DFT results

r²SCAN predicts that Pd₂Cu₂Sn (space group No. 12) ((001)-plane biaxial strain: +3%, cell clamped out of plane) has a mean distance to the nearest neighbour of 2.658 Å, a shortest distance from Pd to its first shell of neighbours of 2.720 Å and a longest distance from Pd to its first shell of neighbours of 2.972 Å.
r²SCAN gives CoIrPt₄Al₈ (space group No. 12) ((010)-plane biaxial strain: -2.4%, cell clamped out of plane) a mean distance to the nearest neighbour of 2.469 Å, a shortest distance from Co to its first shell of neighbours of 2.506 Å and a longest distance from Co to its first shell of neighbours of 2.909 Å.
r²SCAN gives TiSi₃NbC₅ (space group No. 156) (ε = +1% along [0001], all other strain components zero) a mean distance to the nearest neighbour of 1.940 Å, a shortest distance from Nb to its first shell of neighbours of 2.025 Å and a longest distance from Nb to its first shell of neighbours of 2.188 Å.
rev-vdW-DF2 predicts that H₂Mn₂O₃ (space group No. 164) (using the H₂Zn₂O₃ cell parameters) has a mean distance to the nearest neighbour of 1.484 Å and a mean distance from the Mn site to its 6 nearest neighbours of 2.169 Å.
HSE06 gives cubic tungsten(VI) oxide ([110]–[001] shear strain: +4.5%) a mean distance to the nearest neighbour of 1.895 Å, a shortest distance from O to its first shell of neighbours of 1.895 Å and a longest distance from O to its first shell of neighbours of 1.895 Å.
PBEsol predicts that Ga₇P₅Sb₂ (space group No. 160) ((10-10)-plane biaxial strain: +1.5%, cell clamped out of plane) has a mean distance to the nearest neighbour of 2.410 Å, a shortest distance from P to its first shell of neighbours of 2.363 Å and a longest distance from P to its first shell of neighbours of 2.438 Å.
r²SCAN gives Si2GeC3 (space group Cm) (+1.6% biaxial strain in the (100) plane, other dimensions held) a mean distance to the nearest neighbour of 1.910 Å, a shortest distance from Ge to its first shell of neighbours of 1.957 Å and a longest distance from Ge to its first shell of neighbours of 1.991 Å.
r²SCAN gives Sc4RhCo2Mg (space group R-3m) (on the lattice of Sc4RhCo2Zn) a mean distance to the nearest neighbour of 2.699 Å and a mean distance from the Mg site to its 8 nearest neighbours of 2.812 Å.
r²SCAN predicts that Cs₂SnCl₅Br (space group No. 107) (using the Cs₂GeCl₅Br cell parameters) has a mean distance to the nearest neighbour of 2.741 Å and a mean distance from the Sn site to its 6 nearest neighbours of 2.480 Å.
r2SCAN+rVV10 gives NbTi₂SSe₅ (space group No. 156) ((0001)-plane biaxial strain: +3%, cell clamped out of plane) a mean distance to the nearest neighbour of 2.564 Å, a shortest distance from Se to its first shell of neighbours of 2.566 Å and a longest distance from Se to its first shell of neighbours of 2.627 Å.
rVV10 gives Ta2O5 (space group P-1) (on the lattice of V2O5) a mean distance to the nearest neighbour of 1.818 Å and a mean distance from the Ta site to its first shell of neighbours of 1.882 Å.
PBEsol gives Mg₃Cd₂ZnSe₆ (space group No. 156) (using the Mg₃Cd₂ZnS₆ cell parameters) a mean distance to the nearest neighbour of 2.440 Å and a mean distance from the Se site to its 4 nearest neighbours of 2.456 Å.
r²SCAN gives Nb₆C₅N (space group No. 162) ((0001)-plane biaxial strain: -1.5%, cell clamped out of plane) a mean distance to the nearest neighbour of 2.206 Å, a shortest distance from C to its first shell of neighbours of 2.200 Å and a longest distance from C to its first shell of neighbours of 2.222 Å.
r²SCAN gives TiRuPt₂Si₅ (space group No. 156) (ε = +1.5% along [0001], all other strain components zero) a mean distance to the nearest neighbour of 2.473 Å, a shortest distance from Pt to its first shell of neighbours of 2.489 Å and a longest distance from Pt to its first shell of neighbours of 2.641 Å.
PBEsol predicts that LaPdMnGe₂ (space group No. 119) (↑↑↓ spin order) has a mean distance to the nearest neighbour of 2.654 Å.
r2SCAN+D3(BJ) predicts that ZrSnSSe3 (space group Cm) (+1.6% biaxial strain in the (100) plane, other dimensions held) has a mean distance to the nearest neighbour of 2.630 Å, a shortest distance from Sn to its first shell of neighbours of 2.637 Å and a longest distance from Sn to its first shell of neighbours of 2.791 Å.